DFT results

gas-phase dissociative electron attachment e⁻ + Ru(allyl)(CO)3 → Ru(allyl)(CO)2⁻ + CO by ωB97M-V//ωB97X-D3(BJ) (remark: not checked against measurements) -> thermochemical threshold at 0 K -0.54 eV
bare TiN(100) surface, MoCl5 adsorbed on a full inhibitor layer of 1,2,4-triazole (bound by triazole → C2H2N3* + ½ H2; 5.6 per nm²), 1.78 nm² supercell, gas pressure 10 Pa by transition-state theory on r2SCAN+rVV10 (remark: not checked against measurements; with estimated vibrations) -> log10 of the equilibrium fractional coverage of the molecular (non-dissociated) precursor state at 400 °C, ignoring its reactions -6.0
gaseous SnF2(OH), name: difluoro(hydroxo)tin by binary-encounter-Bethe (BEB) theory on Hartree-Fock orbitals with an ωB97M-V threshold (remark: not checked against measurements) -> maximum total EI cross section 6.54 Å², position of the maximum in the electron ionisation cross-section 100 eV
pristine CoSi<sub>2</sub>(111) terminated by a complete Si–Co–Si triple layer, surface Si atom (bonded to 3 Co and 2 Si, and to Cl of the adsorbate; level with the adsorbate-free surface's top heavy atom; one of 2 alike) beside reacted SiCl4 (split into Cl2Si (on Co) and 2 × Cl (on Co and Si)), adsorbed at an areal density of 0.91/nm² by r2SCAN ΔSCF on r2SCAN+rVV10 geometries (remark: its lab check passed, but had no case like this; other products may be lower) -> Si 2p3/2 core-level binding energy (CLBE, Fermi-level reference, aligned to one measured peak) 99.68 eV, silicon 2p3/2 core-electron binding energy shift (ΔCEBE) from the same level in the substrate 0.29 eV, initial-state contribution to the Si 2p3/2 core-level shift relative to the substrate peak 0.36 eV, screening component of the substrate-referenced silicon 2p3/2 binding-energy shift -0.07 eV
diffusion of indium atoms along the Σ9 coincidence-site-lattice symmetric tilt boundary (221)[1-10] in fcc copper by PBEsol (remark: the same calculation in r2SCAN missed its lab check; may depend on the cell's width) -> In–V pair migration energy along [11-4] (Cu sites) 1.32 eV, energy barrier for In interstitial or interstitialcy migration along [11-4] 0.76 eV
Be-alloyed rock-salt MgO containing 4 Be in place of Mg per 16 formula units, single quasirandom configuration, fully relaxed at zero pressure by PBEsol (remark: not checked against measurements) -> ΔE vs. 0.75 rocksalt MgO + 0.25 wurtzite BeO 286.5 meV per formula unit
InGaZnO<sub>4</sub> with an amorphous structure, O atom (bonded to 1 In, 2 Ga and 1 Zn; 2.74 Å from the defect) at an O vacancy (charge +2; the missing O was bonded to 2 In and 2 Ga; nearest metals Ga at 2.2 Å, In at 2.3 Å, Ga at 2.3 Å, In at 2.7 Å and Zn at 3.0 Å) by r²SCAN (remark: not checked against measurements; a learned potential made the glass; includes a lasting rearrangement of the glass; without the cell's charged background, about 0.2 eV higher per unit of positive charge; with the core hole its sign may differ) -> initial-state O 1s binding energy relative to the average for oxygen in the defect-free film 0.19 eV, ΔE<sub>B</sub>(O 1s, initial state) with respect to the same site in the defect-free cell 0.27 eV
second transition state in the aqueous cleavage of the Ge-H bond of Ge(SiH3)2F-H (a cluster model of SiGe) by OH⁻, 3 further explicit waters, etchant at 1 mol/L, associative path; at this point: Ge-H breaks and 2 H transfers by ωB97M-V/SMD//B3LYP-D4 -> WBI of the Ge–H bond to the leaving group 0.19, intrinsic atomic orbital (IAO) charge on the Ge center 0.83 e, IAO partial charge of the leaving hydrogen atom -0.29 e
gas-phase dissociation PhOMe → Ph + OCH3, parent molecule: anisole by r2SCAN-D4//ωB97X-D3(BJ) (remark: not checked against measurements) -> BDE(0 K) 3.98 eV
the gas-phase reaction HI → H + I by a collision-limit estimate on CCSD(T)//PBE0-D3(BJ) with Lindemann falloff (remark: not checked against measurements) -> log10 of an upper bound on the rate constant in s⁻¹ at 300 °C, in 100 Pa of N<sub>2</sub> -19.5
CH<sub>3</sub>C(O)NCH<sub>2</sub>* → CH<sub>3</sub>C(O)NCH* + H* on Ru(10-15) by RPBE//rev-vdW-DF2 (remark: not checked against measurements) -> reaction energy relative to isolated adsorbed species, without coadsorbate interactions 0.19 eV
*MoO<sub>2</sub>Cl<sub>2</sub> + *H → *MoO<sub>2</sub>Cl + *HCl on Mo(111) by optB88-vdW//rev-vdW-DF2 (remark: the same calculation in rev-vdW-DF2 missed its lab check; probably too high; only an estimate, as no saddle converged; a reactant or product has no intact minimum) -> activation energy relative to the separately adsorbed reactants 2.68 eV